compound  space group  system  theory  remark  result
monoclinic HfO2  P21/c  Ba on Hf's site next to S on O's site, charge +1, spin 1/2, on the O site with 3 Hf at a mean 2.08 Å, about C1 symmetry, nucleus: Hf with 7 O at 2.09 to 2.27 Å and 1 S at 2.54 Å, 2.54 Å from the atom with the most spin  r²SCAN on HSE06 geometries  this charge is never the stable one  site spin magnetisation (Voronoi-cell integration) -0.001 electrons
amorphous TiSi2O6  -  one Cl2 molecule, at one cell's lowest site, centred 2.89 Å from the nearest atom of the undisturbed glass, closest contact Cl to O 2.83 Å  rev-vdW-DF2 on r²SCAN+rVV10 geometries  not checked against measurements; a learned potential made the glass; for the intact gas, which may also react with the glass  E_sol (vs. free gas, < 0 if bound) -0.51 eV
conversion of Ta(NH₃)I* to Ta(NH₂)(HI)* on N-terminated ε-TaN(101̄1)  -  -  rev-vdW-DF2  this method puts whole depositions too far uphill  reaction energy E_rxn, non-interacting separate adsorbates 1.22 eV
Al/H co-substituted polar orthorhombic HfO₂, Al at 3.12% of the cation sublattice and H at 1.56% of the anion sublattice  -  0 GPa, Hf₃₁AlO₆₃H quasirandom supercell, single configuration  r²SCAN+rVV10  -  CN_eff(H) 2.9; d_mean(H), bond length 2.045 angstrom
monoclinic ZrO₂  -  tantalum-vacancy pair (Ta_Zr–V_O), charge 0, spin 1/2, on the O site with 4 Zr at a mean 2.21 Å, about C1 symmetry, nucleus: Zr with 7 O at 2.05 to 2.27 Å, 3.42 Å from the atom with the most spin  hybrid DFT (HSE06)  -  site spin magnetisation (Voronoi-cell integration) 0.008 electrons; integrated s spin density inside the atomic PAW sphere 0.002 electrons; d-orbital spin population in the atom's PAW sphere 0.006 electrons
2×1-reconstructed (100) face of silicon with one hydrogen atom chemisorbed on every dimer atom  -  band of the antisymmetric C-H stretch of CH3 bonded to N (the lower in wavenumber of 2 such; 2 modes per cell) at the reacting site after the step Si-H* + Mo(NtBu)2(NMe2)2 → Si-Mo(NtBu)2(NMe2)* + HNMe2, 1.2 nm² surface cell  rev-vdW-DF2  the product may have lower forms  mean length of the bonds involved in the stretch 1.108 angstrom
Ruddlesden-Popper form of Ba₄Ti₃O₁₀  -  stress-free, space group Fmm2, the ideal Ruddlesden-Popper cell's axes a ≤ b  PBEsol on r²SCAN+rVV10 geometries  not checked against measurements  avg. O Born effective charge (BEC, aa component) -2.95 e; bb component of the Born effective charge tensor averaged over O sites -2.95 e; mean Born effective charge Z*cc of O -2.90 e
reaction Ti(N(CH3)2)2Cl2* → Ti(N(CH3)2)Cl2* + N(CH3)2* on Al-terminated Al3Ti(110) precovered with 5.0 C2H5 per nm²  -  supercell area of 1.4 nm²  harmonic transition-state theory on RPBE//rev-vdW-DF2  the barrier may be too high, as the path starts above the reactants' lowest state; the saddle has no imaginary mode on a rigid slab; the program warned about an electronic state; the layer rearranges into a higher form than its reference, and a lower one may exist; may be too fast, as any rise to the separated fragments isn't counted  log10 of the reactive sticking probability at 300 °C, assuming no blocking by the layer -45.9
alpha-quartz SiO₂  P3₂21, trigonal  carbon-vacancy pair (C_Si–V_O), net magnetization 0 μB (q = 0), 1 μB (q = -1), metastable geometry for q = -1  DFT (r2SCAN)  such values missed their lab check  lattice relaxation energy in charge state 0, starting from the relaxed structure of charge state -1 2.10 eV
CaF2  Fm-3m  C on F's site  DFT (r2SCAN)  this charge state isn't settled  C–F nearest-neighbour bond length for charge +1 1.46 angstrom; distance of the C atom from the lattice site, charge +1 0.35 angstrom; C–Ca nearest-neighbour bond length for charge -1 2.36 angstrom; distance of the C atom from the lattice site, charge -1 0.00 angstrom; C–Ca nearest-neighbour bond length for charge -2 2.27 angstrom; distance of the C atom from the lattice site, charge -2 0.00 angstrom
Pca2₁ Hf₀.₇₅Zr₀.₂₅O₂ with 12.5% Gd on cation sites, compensated by vacancies on 3.12% of O sites  -  stress-free boundary conditions, one quasirandom Hf₂₁Zr₇Gd₄O₆₂ simulation cell, whole-cell polarization switching that swaps polar and spacer layers  DFT-LDA  not checked against measurements; includes an atom's hop to another site  activation barrier for ferroelectric switching 41.9 meV per formula unit; energy of the switched state referenced to the as-built state, dopants staying on the same sites 37.7 meV per formula unit; half of the polarisation reversal 2P_s along the c-axis 43.7 μC/cm2
aqueous cleavage of the Si-As bond of SiH2(OH)-AsH2 (a cluster model of arsenic-doped silicon) by water (helped by H3PO4)  -  reactants plus 3 explicit H2O, etchant conc. 1 M, direct non-adduct route  ωB97M-V/SMD//B3LYP-D4  this method missed its lab check  gas-phase electronic contribution to the activation free energy at 25 °C 8.5 kJ mol⁻¹; solvation part of ΔG_act (continuum model, T = 25 °C) 24.8 kJ mol⁻¹; ΔZPVE term in ΔG‡ (25 °C) -3.9 kJ mol⁻¹; ΔH_therm contribution to ΔG‡(25 °C) -1.6 kJ mol⁻¹; contribution of the entropy of activation to ΔG‡ at 25 °C (−TΔS‡) 55.5 kJ mol⁻¹
the reaction N2H4* → 2 NH2* on Rh(111) precovered with 1.9 (Cp) per nm²  -  1.57 nm² cell  harmonic transition-state theory on r²SCAN+rVV10//rev-vdW-DF2  the same calculation in rev-vdW-DF2 missed its lab check on clean surfaces' barriers; any barrier to entering the layer is left out; the slab's lower magnetic state isn't used  log10 of the reactive sticking probability at 300 °C, assuming no blocking by the layer 0.0
an adlayer of CO on Al-terminated NiAl(100)  -  1.0 nm² cell  optB88-vdW//rev-vdW-DF2  not checked against measurements  adsorption energy per adsorbate averaged over the adlayer, 1.0 per square nanometre, negative if bound -1.85 eV; adsorption energy per adsorbate averaged over the adlayer, 3.0 per square nanometre, negative if bound -1.74 eV; adsorption energy per adsorbate averaged over the adlayer, 4.0 per square nanometre, negative if bound -1.71 eV; adsorption energy per adsorbate averaged over the adlayer, 5.0 per square nanometre, negative if bound -1.55 eV; adsorption energy per adsorbate averaged over the adlayer, 10.0 per square nanometre, negative if bound -1.04 eV; adsorption energy per adsorbate averaged over the adlayer, 12.1 per square nanometre, negative if bound -0.97 eV
extra O atom at an interstitial site near the amorphous HfO₂/amorphous InGaZn₄O₇ interface  -  depth 1.6 Å in amorphous HfO₂ measured from interface 2, 1 O bonds in the +2 charge state, 1 Hf + 1 In + 2 Zn bonds in the -2 charge state  hybrid DFT (HSE06)  one site in one model; a metastable level; the defect moves or rebonds away from this site; its depth differs with its charge; this method missed its lab check; includes rebonding  mass-weighted displacement ΔQ between charge states 0 and -1 18.1 amu^½ Å
a-Ta₂O₅ with 4.7 OH/nm²  -  reaction O-H* + O-AlMe2* → (O)2AlMe* + CH4 (later ligand exchange; following O-H* + AlMe3 → O-AlMe2* + CH4; the grafted Al is bonded to one O and one OH of the surface), 1.27 nm² supercell  HSE06-D3(BJ)//r²SCAN+rVV10  not checked against measurements; one patch of a glass that a learned potential made  ΔE_rxn (separated products) 0.04 eV; best-site reaction energy, products separated -0.75 eV; reaction energy with products still adsorbed -0.22 eV; energy needed to release the adsorbed product into the gas phase 0.27 eV